[PBEsol] (11-20)-oriented Cr2Mn surface in P-3m1, no. 164, film thickness 9.8 Å: surface energy γ = 3.45 J/m²
[rVV10] Ta2Se in P4/nmm, no. 129: ΔHf = -0.39 eV atom⁻¹
[r2SCAN+SOC] (100)-oriented V7Rh surface in I4/mmm, no. 139, film thickness 6.3 Å (remark: doubtful: it includes the strain energy of another functional's geometry): surface energy γ = 2.89 J/m²
[HISS] Cu2HgSiSe4 in Pmn21, Ti substituting for Hg, 1 in 4: calculated energy separation between the highest filled and lowest empty states = 1.548 eV, total spin moment per cell = 2 Bohr magnetons, largest atomic spin magnetic moment = 1.659 Bohr magnetons
[HISS] (11-20)-oriented CoAs2O6 surface in P-31m, no. 162, film thickness 9.6 Å (remark: not the ground state): largest atomic spin magnetic moment = 2.750 Bohr magnetons
[MEAM (force field)] (110)-oriented Pt5Ni4 surface in I4/mmm, no. 139, film thickness 5.7 Å: surface energy γ = 2.09 J/m²
[r2SCAN] MgZn3Cd2S4Se2 in P1: mean atomic volume = 22.9 Å³/atom
[r2SCAN] Fe3Ni in Fm-3m, no. 225: magnetization M = 2.35 μ_B/atom
[r2SCAN] (001)-oriented Ca4PdIn surface in C2/c, no. 15, film thickness 11.2 Å: mean nearest-neighbor separation = 2.979 Å, film thickness t from the outermost nuclear positions = 10.60 Å, shortest interatomic distance = 2.793 Å
[HSE06+D3(BJ)] HfZr2SnSe8 in P-3m1, no. 164, vanadium substituting for Hf, 1/4 substitution (remark: doubtful): calculated maximum gap around the Fermi energy = 0.376 eV, calculated energy separation between the highest filled and lowest empty states = 0.376 eV, total spin moment per cell = 1 Bohr magnetons
[vdW-DF2] HfNbCr4 in F-43m, no. 216, vanadium substituting for Cr, 1/16 substitution: ΔE_sub = -0.16 eV
[MS-B86bl] SrBeAsH in P3m1, (11-20) surface, 4.0 Å film: electron affinity (EA) = 2.12 eV
[PBEsol] (100)-oriented CaMnRuSi2 surface in I-4m2, no. 119, film thickness 7.9 Å: density of states within about 0.2 eV of the Fermi energy = 0.676 states/eV per atom, near-EF spin polarization = -22.73 %, largest atomic spin magnetic moment = 3.103 Bohr magnetons
[PBEsol] CrAl2, (001) film, about 12 Å thick, with Mg for the outermost Al: mean nearest-neighbor separation = 2.610 Å, thickness excluding van der Waals radii = 10.74 Å, nearest-neighbour separation between a substitutional atom and the host film = 2.829 Å
[PBEsol] PdSe2 in Pa-3, (001) surface, 9.3 Å film: density of states within about 0.2 eV of the Fermi energy = 0.553 states/eV per atom
[r2SCAN] Cs2KIrO6 in Fm-3m, no. 225, Cl_O center, 1/24 substitution: total spin moment per cell = 1 Bohr magnetons, largest atomic spin magnetic moment = 0.355 Bohr magnetons
[PBEsol] VMo2 in I4/mmm, no. 139, neutral C_i center, cell size N_atoms = 27: density of states within about 0.4 eV of the Fermi energy = 0.576 states/eV per atom
[r2SCAN+rVV10] TlHCl2 in P21/m, sheet, 2 layers: IP = 7.03 eV
[mBJ] 4H-silicon carbide in P63mc, no. 186, Na_Si center (site 2 of 2), 1/16 substitution (remark: doubtful): calculated maximum gap around the Fermi energy = 0.618 eV; vs observed: undoped SiC (4H, P63mc): band gap = 3.2 eV (indirect)
[r2SCAN] Ti6ZnAs2 in P31m: density of states within about 0.4 eV of the Fermi energy = 0.705 states/eV per atom
[HISS] (110)-oriented Sr2ZnPAs surface in Cmc21, no. 36, film thickness 8.2 Å (remark: doubtful: it includes the strain energy of another functional's geometry): surface energy γ = 0.86 J/m²
[PBEsol] (110)-oriented In2Ti2O7 surface in C2/m, no. 12, film thickness 10.4 Å: electron affinity (EA) = 4.25 eV
[r2SCAN] Pt3Ge2 in Cmcm, no. 63, As_Ge center (7-fold site), 1/12 substitution: ΔE_sub = 0.51 eV
[PET-OMat-S (machine-learned potential)] Y2Zn3Ge in Fmmm, no. 69, neutral V_Y center (next to 4 Ge and 8 Zn), 36-atom supercell, referenced to the pure elements: E_f = 2.71 eV
[r2SCAN] Zr2NbTi3Ge2Si in Amm2, no. 38: mean separation ⟨d⟩ between niobium and its 11 closest neighbors = 2.938 Å
[HSEsol] HfRuSi in Pnma, no. 62: calculated band-gap energy = 0.00 eV
[HSE06] CaCu2GeSe4 in I-42m, (100) surface, 15.2 Å film: calculated band-gap energy = 1.82 eV
[rev-vdW-DF2] Bi4Te2S in C2/m, no. 12: mean atomic volume = 32.5 Å³/atom
[r2SCAN] (100)-oriented AgCd2AlSe4 surface in I-42m, no. 121, film thickness 15.0 Å: IP = 6.17 eV
[HSEsol] Mn3Sn, slab cut parallel to the (10-10) plane, thickness: approx. 9 Å (remark: doubtful: the result may owe much to the strain of another method's geometry): work function = 4.51 eV
[r2SCAN] PdPtNi2GeTi in P4mm, no. 99 (remark: doubtful: the average over energy may be far from the value at the Fermi level itself, and can even change the other way): density of states within about 0.4 eV of the Fermi energy = 0.456 states/eV per atom
[PET-OMat-S (machine-learned potential)] TaVCrC2 in R3m, no. 160: lowest ω_opt(Γ) (< 0 if imaginary) = 107.4 1/cm